{"compound": "La₄Ni₂HfTiO₁₂", "space_group": "P1̄, No. 2", "method": "HSE06, on the structure from r2SCAN+U, of the electrons alone, at long wavelengths", "refractive index": 2.173, "birefringence": 0.050}
{"compound": "FeV3O8", "space_group": "P1", "method": "HSE06, on the structure from r2SCAN+U, of the electrons alone, at long wavelengths", "refractive index": 2.645, "birefringence": 0.274}
{"compound": "TiNbO₃N", "space_group": "C2/m, No. 12", "method": "r2SCAN+U, of the electrons alone, at long wavelengths", "refractive index": 2.547, "birefringence": 0.303}
{"compound": "iron orthoniobate (FeNbO₄)", "space_group": "Pbcn, No. 60", "method": "HSE06, on the structure from r2SCAN+U, of the electrons alone, at long wavelengths", "refractive index": 2.347, "birefringence": 0.120}
{"compound": "GeSiAs2", "space_group": "Cm", "method": "r2SCAN, of the electrons alone, at long wavelengths", "refractive index": 2.309, "birefringence": 0.526}
{"compound": "Na₂CuTiO₄", "space_group": "P1̄, No. 2", "method": "HSE06, on the structure from r2SCAN+U, of the electrons alone, at long wavelengths", "refractive index": 1.986, "birefringence": 0.445}
{"compound": "scandium tungstate (Sc₂W₃O₁₂)", "space_group": "Pbcn, No. 60", "method": "r2SCAN, of the electrons alone, at long wavelengths", "refractive index": 1.734, "birefringence": 0.027}
{"compound": "FeTi₂SbO₈", "space_group": "C2/m, No. 12", "method": "PBEsol+U, on the structure from r2SCAN+U, of the electrons alone, at long wavelengths", "refractive index": 2.604, "birefringence": 0.254}
{"compound": "Cu₂Ti₂GeO₈", "space_group": "C2/m, No. 12", "method": "HSE06, on the structure from r2SCAN+U, of the electrons alone, at long wavelengths", "refractive index": 2.143, "birefringence": 0.300}
{"compound": "CaCrP₂O₇", "space_group": "P2₁/c, No. 14", "method": "PBEsol+U, of the electrons alone, at long wavelengths", "refractive index": 1.753, "birefringence": 0.027}
{"compound": "Ca4CrV3O12", "space_group": "P-1", "method": "HSE06, on the structure from r2SCAN+U, of the electrons alone, at long wavelengths", "refractive index": 2.456, "birefringence": 0.094}
{"compound": "Sr₄CrV₃O₁₂", "space_group": "Cmmm, No. 65", "method": "HSE06, on the structure from r2SCAN+U, of the electrons alone, at long wavelengths", "refractive index": 2.483, "birefringence": 0.053}
{"compound": "YTiRuO₆", "space_group": "C2/m, No. 12", "method": "HSE06, of the electrons alone, at long wavelengths", "refractive index": 2.307, "birefringence": 0.408}
{"compound": "Ca4FeO5", "space_group": "C2/m", "method": "PBEsol+U, of the electrons alone, at long wavelengths", "refractive index": 2.044, "birefringence": 0.019}
{"compound": "Ca₅Ti₄O₁₃", "space_group": "Cmc2₁, No. 36", "method": "r2SCAN, of the electrons alone, at long wavelengths", "refractive index": 2.278, "birefringence": 0.030}
{"compound": "BaWO3F2", "space_group": "Pm", "method": "r2SCAN, of the electrons alone, at long wavelengths", "refractive index": 1.731, "birefringence": 0.231}